DFT results

Q: What does vdW-DF-cx give for TaS2 [R-3m, rhombohedral] (at a pressure of 6 GPa)?
A: The density of states within about 0.2 eV of the Fermi energy is 0.455 states/eV per atom and the average band velocity magnitude at EF is 5.746 10⁵ m/s.

Task: estimate the r²SCAN result for Si [C2/m] (+3.6% biaxial strain in the (010) plane).
Answer: electron effective mass 0.27 m_0
Measurements on unstrained Si (phase not stated) find an electron mass of 0.19 m_e (light electrons (smaller of two masses)).

Task: estimate the r²SCAN result for V4Zn4Co [I4/mmm, tetragonal] (using the V4CoNi4 cell parameters).
Answer: calculated VBM–CBM gap 0.00 eV

Q: What does r²SCAN give for Ga2AlBN4 [Pm, monoclinic]?
A: The directional harmonic mean hole mass ⟨1/mh*⟩⁻¹ is 0.620 m_0.

Q: What does GGA-PBEsol give for KYCoCl6 [P312, trigonal]?
A: The average volume per atom is 28.0 Å³ per atom.

Q: What does HSE give for Co3Cu2AgSb6 [R-3, rhombohedral] (using the Co3AgPd2Sb6 cell parameters)?
A: The density of states within about 0.4 eV of the Fermi energy is 0.400 states/eV per atom.

Q: What does DFT-LDA give for Ga2TeSe [P6_3mc, hexagonal] (biaxial ε∥ = +1.6%, (0001) plane)?
A: The min. optical phonon freq. at Γ (imag. as negative) is 18.63 1/cm.

Q: What does HSE give for Hf2RuPdP2 [Pmm2, orthorhombic]?
A: The relative energy vs. I-42d ordering is 3.127 meV per atom.

Task: estimate the optPBE-vdW result for Ca2Al3Ga5 [Pm, monoclinic].
Answer: density of states within about 0.2 eV of the Fermi energy 0.202 states/eV per atom and relative energy vs. C222 ordering 17.71 meV per atom

Task: estimate the r²SCAN result for RuGaCl6 [R-3, rhombohedral].
Answer: max. atomic spin moment ms 0.754 μB

Q: What does r²SCAN give for CaPb2Te2Se [Immm, orthorhombic]?
A: The electron effective mass is 0.22 m_0.

Task: estimate the rev-vdW-DF2 result for AgNCO [P2_1/m, monoclinic] (at a pressure of 4.5 GPa).
Answer: calculated min. direct gap 3.150 eV

Q: What does GGA-PBEsol give for InTi4NiSe8 [F-43m, cubic] (remark: without LO-TO splitting)?
A: The maximum zone-center phonon frequency (no LO-TO splitting) is 318 1/cm.

Q: What does r²SCAN give for Hf5ZrC2 [C2, monoclinic]?
A: The average volume per atom is 18.2 Å³ per atom.

Task: estimate the r²SCAN result for Sr2PdAg [P4/mmm].
Answer: average volume per atom 27.6 Å³ per atom

Q: What does HSE give for Nb2VPt [P4_2/mmc, tetragonal] (magnetic ordering: ferromagnetic) (remark: doubtful)?
A: The formation energy is -0.51 eV/atom.

Q: What does HSE give for Mg2SnS4 [I-42m, tetragonal] ((100) plane strained biaxially by +3.6%, remaining dimensions unchanged)?
A: The calculated min. direct gap is 3.564 eV, the strain energy is 13.30 meV per atom and the average in-plane stress (σxx + σyy)/2 (tensile > 0) is 2.271 GPa.
In experiments on unstrained Mg2SnS4 (orthorhombic, Pnma), the band gap is 2.05 eV (approximate).

Q: What does MS1 give for AgCuAl2S4 [I-42m, tetragonal] ((001) plane strained biaxially by +1.5%, remaining dimensions unchanged)?
A: The directional harmonic mean hole mass ⟨1/mh*⟩⁻¹ is 0.820 m_0.

Task: estimate the HSE06+BSE result for C7H9NO2Se [P1, triclinic] (using the C7H9NO2S cell parameters).
Answer: binding energy of the lowest zero-momentum exciton 1.609 eV, first bright exciton energy EX 4.090 eV and n(589 nm) with excitonic effects 1.879

Task: estimate the DFT-LDA result for In2Sb2S3Te3 [P2/m, monoclinic] (sheared by +1.2% between the [100] and [010] axes).
Answer: density of states within about 0.2 eV of the Fermi energy 0.238 states/eV per atom

Task: estimate the GGA-PBEsol result for NbSbTe [P4/nmm, tetragonal] (using the PuSbTe cell parameters).
Answer: average nearest-neighbor distance 3.034 Å and mean distance between the niobium site and the 9 closest atoms 3.141 Å

Q: What does HSE06+D3 give for C8H8OSe2 [P-1, triclinic] (at a pressure of 0.5 GPa)?
A: The average volume per atom is 10.7 Å³ per atom.

Q: What does r2SCAN+rVV10 give for In2GaAs3 [I4/mmm, tetragonal]?
A: The average volume per atom is 21.4 Å³ per atom.

Task: estimate the r2SCAN+SOC result for Hf4Ru3Zn [P4/mmm, tetragonal] (at a pressure of 8 GPa).
Answer: calculated VBM–CBM gap 0.00 eV

Task: estimate the vdW-DF3-opt1 result for Pd2AlPb [P2_1/c, monoclinic].
Answer: density of states within about 0.4 eV of the Fermi energy 0.347 states/eV per atom

Q: What does TASK give for MgSc2SiN4 [I-42m, tetragonal] (using the MgGa2SiN4 cell parameters)?
A: The electron effective mass is 0.72 m_0.

Task: estimate the GGA-PBEsol result for NaHf2Cl6 [P-31m].
Answer: min. optical phonon freq. at Γ (imag. as negative) -113.0 1/cm

Task: estimate the SevenNet-l3i5 (machine-learned potential) result for ScYSe3 [P2_1/m, monoclinic].
Answer: min. optical phonon freq. at Γ (imag. as negative) 38.34 1/cm

Task: estimate the PET-OMat-S (machine-learned potential) result for Pt3Al5 [C2/m, monoclinic].
Answer: formation energy -0.67 eV/atom

Q: What does DD-r2SCANH give for C18H16Cl2N4Pd [P-1] (at 2 GPa)?
A: The calculated min. direct gap is 5.453 eV.

Q: What does WC give for Ni2CuGa [P4/mmm, tetragonal]?
A: The density of states within about 0.2 eV of the Fermi energy is 0.292 states/eV per atom.

Q: What does HSE give for TaNbW6 [Cmmm]?
A: The average volume per atom is 16.2 Å³ per atom.